Calculated properties

[r2SCAN] TbCoSi (Pnma): states at the Fermi level = 0.58 per eV per atom
[r2SCAN+U] Ni3CoF8 (C222): electron mass (along c) = 20 m_e, electron mass (along a) = 24 m_e
[r2SCAN] CaNiGaSi (R3m): interband ε2 (3 eV) = 8.2, interband ε2 (5 eV) = 7.5
[r2SCAN+rVV10] RbGdSiS4 (Pnma): nearest neighbours (Si–S) = 2.10 Å, nearest neighbours (Gd–S) = 2.78 Å, nearest neighbours (Rb–S) = 3.25 Å